First-principles data

According to GFN1-xTB (tight binding), GeSi4C5 in No. 156 has a CBM effective mass of 0.54 mₑ.

According to DFT (r2SCAN), InGa3O6 in Cm (-2% biaxial strain in the (010) plane) has a CBM effective mass of 0.24 mₑ.

According to rev-vdW-DF2, GeF2 in No. 19 (-1% biaxial strain in the (100) plane) (remark: doubtful) has a CBM effective mass of 1.28 mₑ.

At the DFT (PBEsol) level, TiHfSrBaO6 in No. 47 shows a CBM effective mass of 0.62 mₑ.

According to DFT (LDA), SnSi4C5 in I-4m2 (-3% biaxial strain in the (100) plane) has a CBM effective mass of 0.38 mₑ.

At the DFT (PBE) level, KLaSn2O6 in Amm2 (-2% biaxial strain in the (010) plane) shows a CBM effective mass of 0.21 mₑ.

According to DFT (LDA), Al4As3P in No. 215 has a CBM effective mass of 0.37 mₑ.

At the DFT (PBE) level, PbSi4C5 in No. 160 (-1.2% biaxial strain in the (0001) plane) shows a CBM effective mass of 0.38 mₑ.

According to DFT (PBE), the gallium aluminum oxide GaAlO3 in No. 161 (+0.8% biaxial strain in the (0001) plane) has a CBM effective mass of 0.31 mₑ.

At the DFT (PBE) level, the sodium niobium sulfide NaNbS2 in No. 194 (-3% biaxial strain in the (10-10) plane) (remark: doubtful) shows a CBM effective mass of 0.63 mₑ.

At the DFT (PBEsol) level, the lanthanum yttrium oxide LaYO3 in No. 164 shows a CBM effective mass of 1.04 mₑ.

At the DFT (PBE) level, the barium strontium zirconium oxide BaSrZr2O6 in No. 123 shows a CBM effective mass of 0.46 mₑ.

According to DFT (PBEsol), chalcopyrite GaLiTe2 in No. 122 (remark: doubtful) has a CBM effective mass of 0.50 mₑ.

At the DFT (PBE) level, Cd4Zn2SeS5 in P3m1 shows a CBM effective mass of 0.12 mₑ.

According to DFT (LDA), ZnSiN2 in No. 14 (-1.5% biaxial strain in the (001) plane) has a CBM effective mass of 0.40 mₑ.

According to optB88-vdW, the barium strontium oxide Ba3SrO4 in No. 221 (+4.5% uniaxial strain along [001], other dimensions held) has a CBM effective mass of 0.50 mₑ.